Simulation summary

## Ca2HfZrS6 [R3], neutral Ca_i, 30-atom cell, from the pure elements
r²SCAN results
remark: doubtful: it includes the strain energy of another functional's geometry
formation energy: -1.90 eV

## MoTe2 [P21/m]
GGA-PBE results
DOS within ~0.4 eV of E_F: 0.362 states/eV per atom